Simulation summary

| compound | system | functional | remark | result |
|---|---|---|---|---|
| low-density amorphous InGaZnO4 (5.24 g/cm³) | O atom (neighbours Zn at 1.97 Å (which has 4 O), In at 2.07 Å (6 O), In at 2.14 Å (5 O)), defect-free, melt-quenched sample 3, broadened by 1 eV, energy scale aligned to the experimental peak of ZnO | LAK with a full core hole on r2SCAN geometries | such values missed their lab check; a learned potential made the glass | onset energy of the oxygen K-edge NEXAFS spectrum at the 0.25 Mb level 530.90 eV; absorption-weighted mean photon energy ⟨E⟩ at the O K edge from 528 to 548 eV 538.42 eV; energy of the 1st of 5 peaks in the oxygen K-edge X-ray absorption spectrum 532.3 eV; position of the 2nd of 5 oxygen K-edge absorption peaks 537.6 eV; O K-edge XANES peak position (peak 3 of 5) 542.2 eV; photon energy of the 4th of 5 absorption maxima at the oxygen K edge 544.7 eV |
| a-In–Ga–Zn–O with cation ratio In:Ga:Zn = 1:3:6 | O atom (neighbours Zn at 1.90 Å (which has 4 O), Zn at 1.92 Å (4 O), Zn at 2.14 Å (4 O), In at 2.15 Å (5 O)), defect-free, melt-quenched sample 4, broadened by 1 eV, energy scale aligned to the experimental peak of ZnO | r2SCAN with half a core hole | such values missed their lab check; a learned potential made the glass | onset energy of the oxygen K-edge NEXAFS spectrum at the 0.25 Mb level 532.24 eV; absorption-weighted mean photon energy ⟨E⟩ at the O K edge from 528 to 548 eV 538.69 eV; energy of the 1st of 3 peaks in the oxygen K-edge X-ray absorption spectrum 534.4 eV; position of the 2nd of 3 oxygen K-edge absorption peaks 537.0 eV; O K-edge XANES peak position (peak 3 of 3) 545.4 eV |
| a-In–Ga–Zn–O with cation ratio In:Ga:Zn = 5:1:3 | O atom (of a hydroxyl; neighbours Ga at 1.96 Å (which has 4 O), In at 2.27 Å (6 O), In at 2.30 Å (6 O); H at 1.001 Å; 1.0 Å from the defect) at interstitial H (charge +1; as a hydroxyl; nearest metals Zn at 2.4 Å, In at 2.6 Å, Ga at 2.6 Å, In at 2.8 Å and In at 3.1 Å), 1 eV broadening applied, energy calibrant: measured ZnO peak | r2SCAN with a full core hole | such values missed their lab check; a learned potential made the glass | onset energy of the oxygen K-edge NEXAFS spectrum at the 0.25 Mb level 533.80 eV; absorption-weighted mean photon energy ⟨E⟩ at the O K edge from 528 to 548 eV 539.45 eV; energy of the 1st of 2 peaks in the oxygen K-edge X-ray absorption spectrum 536.0 eV; position of the 2nd of 2 oxygen K-edge absorption peaks 539.6 eV |
| amorphous In-Ga-Zn oxide (In:Ga:Zn = 3:1:2) | O atom (neighbours Ga at 1.84 Å (which has 4 O), Zn at 1.94 Å (5 O), In at 2.33 Å (5 O), In at 2.36 Å (6 O)), defect-free, quenched sample 2, 1 eV broadening, energy scale calibrated to ZnO's measured peak | LAK with a full core hole on r2SCAN geometries | such values missed their lab check; a learned potential made the glass | onset energy of the oxygen K-edge NEXAFS spectrum at the 0.25 Mb level 532.09 eV; absorption-weighted mean photon energy ⟨E⟩ at the O K edge from 528 to 548 eV 538.59 eV; energy of the 1st of 4 peaks in the oxygen K-edge X-ray absorption spectrum 533.8 eV; position of the 2nd of 4 oxygen K-edge absorption peaks 535.3 eV; O K-edge XANES peak position (peak 3 of 4) 538.8 eV; photon energy of the 4th of 4 absorption maxima at the oxygen K edge 547.3 eV |
| amorphous In-Ga-Zn oxide (In:Ga:Zn = 2:1:1) | O atom (neighbours Zn at 1.97 Å (which has 5 O), In at 2.10 Å (5 O), In at 2.21 Å (5 O), In at 2.48 Å (5 O)), defect-free, quenched sample 4, 1 eV broadening, energy scale calibrated to ZnO's measured peak | LAK with a full core hole on r2SCAN geometries | such values missed their lab check; a learned potential made the glass | onset energy of the oxygen K-edge NEXAFS spectrum at the 0.25 Mb level 531.08 eV; absorption-weighted mean photon energy ⟨E⟩ at the O K edge from 528 to 548 eV 538.53 eV; energy of the 1st of 4 peaks in the oxygen K-edge X-ray absorption spectrum 532.4 eV; position of the 2nd of 4 oxygen K-edge absorption peaks 535.6 eV; O K-edge XANES peak position (peak 3 of 4) 540.4 eV; photon energy of the 4th of 4 absorption maxima at the oxygen K edge 543.7 eV |
| amorphous In-Ga-Zn oxide (In:Ga:Zn = 2:2:1) | O atom (of a hydroxyl; neighbours Ga at 1.82 Å (which has 4 O), In at 2.13 Å (6 O); H at 1.010 Å; 1.01 Å from the defect) at interstitial H (charge +1; as a hydroxyl; nearest metals Ga at 2.3 Å, Ga at 2.3 Å, Zn at 2.4 Å, Zn at 2.5 Å and In at 2.6 Å), 1 eV broadening, energy scale calibrated to ZnO's measured peak | r2SCAN with half a core hole | such values missed their lab check; a learned potential made the glass; includes a lasting rearrangement of the glass | onset energy of the oxygen K-edge NEXAFS spectrum at the 0.25 Mb level 533.88 eV; absorption-weighted mean photon energy ⟨E⟩ at the O K edge from 528 to 548 eV 540.89 eV; energy of the 1st of 3 peaks in the oxygen K-edge X-ray absorption spectrum 535.5 eV; position of the 2nd of 3 oxygen K-edge absorption peaks 542.0 eV; O K-edge XANES peak position (peak 3 of 3) 545.4 eV |
| amorphous In-Ga-Zn oxide (In:Ga:Zn = 10:1:1) | O atom (of a hydroxyl; neighbours In at 2.11 Å (which has 6 O), In at 2.13 Å (6 O); H at 0.973 Å; 0.97 Å from the defect) at interstitial H (charge +1; as a hydroxyl; nearest metals In at 2.6 Å, In at 2.6 Å, Ga at 2.7 Å, In at 3.1 Å and Zn at 3.2 Å), 1 eV broadening, energy scale calibrated to ZnO's measured peak | r2SCAN with half a core hole | such values missed their lab check; a learned potential made the glass | onset energy of the oxygen K-edge NEXAFS spectrum at the 0.25 Mb level 533.74 eV; absorption-weighted mean photon energy ⟨E⟩ at the O K edge from 528 to 548 eV 539.77 eV; energy of the 1st of 2 peaks in the oxygen K-edge X-ray absorption spectrum 537.6 eV; position of the 2nd of 2 oxygen K-edge absorption peaks 543.3 eV |
| non-crystalline In-Ga oxide of metal composition In:Ga = 3:1 | O atom (of a hydroxyl; neighbours Ga at 1.92 Å (which has 5 O), In at 2.14 Å (6 O), In at 2.25 Å (6 O); H at 1.021 Å; 1.02 Å from the defect) at interstitial H (charge +1; as a hydroxyl; nearest metals Ga at 2.4 Å, In at 2.5 Å, Ga at 2.5 Å, In at 2.5 Å and In at 2.6 Å), 1 eV broadening applied, energy calibrant: measured ZnO peak | r2SCAN with a full core hole | such values missed their lab check; a learned potential made the glass; the structure isn't a minimum in HSE06 | onset energy of the oxygen K-edge NEXAFS spectrum at the 0.25 Mb level 533.56 eV; absorption-weighted mean photon energy ⟨E⟩ at the O K edge from 528 to 548 eV 540.26 eV; energy of the 1st of 4 peaks in the oxygen K-edge X-ray absorption spectrum 534.7 eV; position of the 2nd of 4 oxygen K-edge absorption peaks 540.0 eV; O K-edge XANES peak position (peak 3 of 4) 545.1 eV; photon energy of the 4th of 4 absorption maxima at the oxygen K edge 546.9 eV |
| a-In–Ga–Zn–O with cation ratio In:Ga:Zn = 1:3:2 | O atom (neighbours Ga at 1.85 Å (which has 4 O), Ga at 1.85 Å (4 O), Zn at 1.89 Å (3 O); 2.84 Å from the defect) at an O vacancy (charge 0; the missing O was bonded to 2 Ga and 1 Zn; nearest metals Ga at 1.5 Å, Ga at 1.8 Å, Zn at 2.7 Å, Ga at 3.4 Å and Zn at 3.5 Å), 1 eV broadening applied, energy calibrant: measured ZnO peak | LAK with a full core hole on r2SCAN geometries | such values missed their lab check; a learned potential made the glass | onset energy of the oxygen K-edge NEXAFS spectrum at the 0.25 Mb level 532.90 eV; absorption-weighted mean photon energy ⟨E⟩ at the O K edge from 528 to 548 eV 538.68 eV; energy of the 1st of 2 peaks in the oxygen K-edge X-ray absorption spectrum 535.4 eV; position of the 2nd of 2 oxygen K-edge absorption peaks 547.1 eV |
| amorphous In2O3 | O atom (neighbours In at 2.13 Å (which has 5 O), In at 2.15 Å (6 O), In at 2.23 Å (6 O), In at 2.35 Å (6 O)), defect-free, quenched sample 1, 1 eV broadening, energy scale calibrated to ZnO's measured peak | r2SCAN with a full core hole | such values missed their lab check; a learned potential made the glass | onset energy of the oxygen K-edge NEXAFS spectrum at the 0.25 Mb level 531.56 eV; absorption-weighted mean photon energy ⟨E⟩ at the O K edge from 528 to 548 eV 538.02 eV; energy of the 1st of 2 peaks in the oxygen K-edge X-ray absorption spectrum 533.4 eV; position of the 2nd of 2 oxygen K-edge absorption peaks 536.6 eV |
| a-In–Ga–Zn–O with cation ratio In:Ga:Zn = 4:1:1 | O atom (neighbours Ga at 1.87 Å (which has 5 O), In at 2.10 Å (6 O), In at 2.10 Å (5 O); 2.39 Å from the defect) at an O vacancy (charge +2; the missing O was bonded to 3 In and 1 Zn; nearest metals In at 2.4 Å, In at 2.4 Å, In at 2.5 Å, Zn at 2.5 Å and Zn at 3.2 Å), 1 eV broadening applied, energy calibrant: measured ZnO peak | r2SCAN with a full core hole | such values missed their lab check; a learned potential made the glass | onset energy of the oxygen K-edge NEXAFS spectrum at the 0.25 Mb level 532.08 eV; absorption-weighted mean photon energy ⟨E⟩ at the O K edge from 528 to 548 eV 538.69 eV; energy of the 1st of 4 peaks in the oxygen K-edge X-ray absorption spectrum 534.1 eV; position of the 2nd of 4 oxygen K-edge absorption peaks 536.5 eV; O K-edge XANES peak position (peak 3 of 4) 539.3 eV; photon energy of the 4th of 4 absorption maxima at the oxygen K edge 546.6 eV |
| non-crystalline In-Zn oxide of metal composition In:Zn = 1:3 | O atom (neighbours Zn at 1.92 Å (which has 4 O), In at 2.09 Å (6 O), In at 2.15 Å (5 O)), defect-free, melt-quenched sample 1, broadened by 1 eV, energy scale aligned to the experimental peak of ZnO | LAK with a full core hole on r2SCAN geometries | such values missed their lab check; a learned potential made the glass | onset energy of the oxygen K-edge NEXAFS spectrum at the 0.25 Mb level 531.45 eV; absorption-weighted mean photon energy ⟨E⟩ at the O K edge from 528 to 548 eV 538.29 eV; energy of the 1st of 3 peaks in the oxygen K-edge X-ray absorption spectrum 533.2 eV; position of the 2nd of 3 oxygen K-edge absorption peaks 536.5 eV; O K-edge XANES peak position (peak 3 of 3) 538.6 eV |